Calculated properties

hexagonal NbSi2
functional: optB88-vdW//rev-vdW-DF2
harmonic formation enthalpy at 298 K: -0.411 eV atom⁻¹

γ-BrCu (F-43m)
functional: optB88-vdW//rev-vdW-DF2
remark: not checked against measurements
harmonic-phonon reaction enthalpy for formation from solid Cu and Br2 gas (298 K, 1 bar): -0.445 eV atom⁻¹

CoF3 (R-3c)
functional: r2SCAN+rVV10//rev-vdW-DF2
remark: not checked against measurements; open d shells are described poorly without a U
harmonic-phonon reaction enthalpy for formation from solid Co and F2 gas (298 K, 1 bar): -2.173 eV atom⁻¹

orthorhombic WO2 (Pnma)
functional: r2SCAN+rVV10//rev-vdW-DF2
remark: not checked against measurements
harmonic-phonon reaction enthalpy for formation from solid W and O2 gas (298 K, 1 bar): -2.134 eV atom⁻¹

P2Pd15 (R-3)
functional: optB88-vdW//rev-vdW-DF2
remark: not checked against measurements; counts from a falsely ferromagnetic state of an element
ΔfH at T = 298 K, harmonic, referenced to Pd(s) + black P: -0.231 eV atom⁻¹

P3Ta5 (Pnma)
functional: rev-vdW-DF2
remark: not checked against measurements
ΔfH at T = 298 K, harmonic, referenced to Ta(s) + black P: -0.770 eV atom⁻¹

Hf2Si (I4/mcm)
functional: RPBE//rev-vdW-DF2
harmonic formation enthalpy at 298 K: -0.722 eV atom⁻¹

beta1-HV2
functional: r2SCAN+rVV10//rev-vdW-DF2
remark: not checked against measurements
harmonic-phonon reaction enthalpy for formation from solid V and H2 gas (298 K, 1 bar): -0.191 eV atom⁻¹

Br4Nb (C2/m)
functional: rev-vdW-DF2
remark: not checked against measurements
harmonic-phonon reaction enthalpy for formation from solid Nb and Br2 gas (298 K, 1 bar): -1.149 eV atom⁻¹

Cl4Ti (P21/c)
functional: rev-vdW-DF2
remark: not checked against measurements; has imaginary modes
harmonic-phonon reaction enthalpy for formation from solid Ti and Cl2 gas (298 K, 1 bar): -1.729 eV atom⁻¹

Cl16Ti7 (Pnnm)
functional: rev-vdW-DF2
remark: not checked against measurements; open d shells are described poorly without a U
harmonic-phonon reaction enthalpy for formation from solid Ti and Cl2 gas (298 K, 1 bar): -1.727 eV atom⁻¹

hexagonal CW
functional: RPBE//rev-vdW-DF2
remark: not checked against measurements
harmonic formation enthalpy at 298 K: -0.145 eV atom⁻¹

NbO (Pm-3m)
functional: rev-vdW-DF2
remark: not checked against measurements; has imaginary modes
harmonic-phonon reaction enthalpy for formation from solid Nb and O2 gas (298 K, 1 bar): -2.156 eV atom⁻¹

D023 Al3Zr
functional: optB88-vdW//rev-vdW-DF2
harmonic formation enthalpy at 298 K: -0.494 eV atom⁻¹

NiP (Pbca)
functional: rev-vdW-DF2
remark: not checked against measurements
ΔfH at T = 298 K, harmonic, referenced to Ni(s) + black P: -0.457 eV atom⁻¹

α-B6O
functional: r2SCAN+rVV10//rev-vdW-DF2
remark: not checked against measurements
ΔfH at T = 298 K, harmonic, referenced to α-B + O2(g) at p(O2) = 1 bar: -0.750 eV atom⁻¹